Computed values

Compound	Case	Functional	Remark	Log10 of an upper bound on the high-pressure rate constant in s⁻¹ (200 °C)	Log10 of an upper bound on the high-pressure rate constant in s⁻¹ (300 °C)	Log10 of an upper bound on the high-pressure rate constant in s⁻¹ (400 °C)
gas-phase reaction ScCp2(iBu) → ScCp2 + iBu	-	a collision-limit estimate on ωB97M-V//PBE0-D3(BJ)	not checked against measurements	-6.0	-1.2	2.1
gas-phase reaction AlMe2(CF3) → AlMe2 + CF3	-	a collision-limit estimate on ωB97M(2)//PBE0-D3(BJ)	not checked against measurements	-20.6	-13.9	-9.2
gas-phase reaction P(NHtBu)3 → P(NHtBu)2 + NHtBu	-	a collision-limit estimate on PBE0-D3(BJ)	not checked against measurements	-11.4	-5.6	-1.5
the gas-phase reaction Ru(CO)4(NCMe) → Ru(CO)4 + MeCN	NCMe: acetonitrile	a collision-limit estimate on ωB97M(2)//PBE0-D3(BJ)	not checked against measurements	8.2	9.9	11.1
the gas-phase reaction InMe3 → InMe2 + Me	-	a collision-limit estimate on r2SCAN-D4//PBE0-D3(BJ)	not checked against measurements	-8.1	-3.5	-0.2
gas-phase reaction WO(OH)4 → WO(OH)3 + OH	-	a collision-limit estimate on CCSD(T)//PBE0-D3(BJ)	not checked against measurements	-25.0	-17.4	-12.1
gas-phase reaction SiF3(NMe2) → SiF2(NMe2) + F	-	a collision-limit estimate on CCSD(T)//PBE0-D3(BJ)	not checked against measurements	-57.7	-44.6	-35.3
gas-phase reaction PH2(NEtMe) → PH2 + NEtMe	-	a collision-limit estimate on ωB97M(2)//PBE0-D3(BJ)	not checked against measurements	-12.0	-6.6	-2.9
gas-phase reaction [Zr(OMe)4]2 → 2 Zr(OMe)4	-	a collision-limit estimate on ωB97M(2)//PBE0-D3(BJ)	not checked against measurements	2.5	5.1	6.9
the gas-phase reaction CI4 → CI3 + I	-	a collision-limit estimate on ωB97M-V//PBE0-D3(BJ)	not checked against measurements	1.5	4.3	6.3
gas-phase reaction [Ga(OEt)3]2 → 2 Ga(OEt)3	-	a collision-limit estimate on ωB97M(2)//PBE0-D3(BJ)	not checked against measurements	-3.1	0.8	3.6
the gas-phase reaction Cr(guan)3 → Cr(guan)2 + guan	guan: N,N'-diisopropyl-2-dimethylamidoguanidinato	a collision-limit estimate on ωB97M(2)//PBE0-D3(BJ)	not checked against measurements	-7.3	-2.1	1.5
gas-phase reaction VOF3 → VOF2 + F	-	a collision-limit estimate on r2SCAN-D4//PBE0-D3(BJ)	not checked against measurements	-39.4	-29.5	-22.5
gas-phase reaction Nb(iPr)Cl4 → NbCl4 + iPr	-	a collision-limit estimate on PBE0-D3(BJ)	not checked against measurements	5.0	7.5	9.2
the gas-phase reaction Re(CF3)(CO)5 → Re(CO)5 + CF3	-	a collision-limit estimate on PBE0-D3(BJ)	not checked against measurements	-9.2	-4.3	-0.9
gas-phase reaction HfMe(OMe)3 → Hf(OMe)3 + Me	-	a collision-limit estimate on PBE0-D3(BJ)	not checked against measurements	-14.6	-8.6	-4.4